Computed values

Calculations on MgCd3Zn4O8 (P3m1) (+1.5% biaxial strain in the (0001) plane) with PBE yield a lattice constant a of 3.448 Å, a lattice constant c of 22.13 Å, a density of 5.473 g/cm³, a mean distance to the nearest neighbour of 2.036 Å, a shortest distance from Zn to its first shell of neighbours of 1.981 Å and a longest distance from Zn to its first shell of neighbours of 2.073 Å. Calculations on MgSn2O3 (P21/m) with PBEsol yield a theoretical smallest direct gap of 1.271 eV. With SevenNet-0 (machine-learned potential), we obtain for C<sub>3</sub>HfSi<sub>3</sub>Ta<sub>5</sub> (Cm, No. 8) an energy of formation of -0.55 eV/atom. With CHGNet 0.3.0 (machine-learned potential), we obtain for Al<sub>4</sub>Ni<sub>3</sub>Pt (R3, No. 146) a volume of 13.1 Å³/atom. Calculations on C<sub>2</sub>MoSi (P-4m2, No. 115) (+2% equibiaxial strain in (001)) with PBE yield a volume of 12.1 Å³/atom. Calculations on GaN<sub>4</sub>Sc<sub>3</sub> (P-6m2, No. 187) with PBE yield a density of 4.138 g/cm³, a mean distance to the nearest neighbour of 2.117 Å, a lattice constant a of 3.667 Å, a lattice constant c of 8.981 Å and a mean distance from the Sc site to its 4 nearest neighbours of 2.143 Å. Calculations on Cu2MnPbS4 (I-42m) with MACE-MPA-0 (machine-learned potential) yield a shear modulus (Hill average) of 8.86 GPa, a Young's modulus (Hill average) of 25.26 GPa, an elastic constant C11 of 72.34 GPa, an elastic constant C12 of 55.65 GPa, an elastic constant C13 of 51.23 GPa and an elastic constant C33 of 54.99 GPa. With MS2, we obtain for BiInPd<sub>2</sub> (Pmn2<sub>1</sub>, No. 31) (constrained to the Pd<sub>2</sub>InSb lattice) a density of states within about 0.2 eV of the Fermi level of 0.287 states/eV per atom.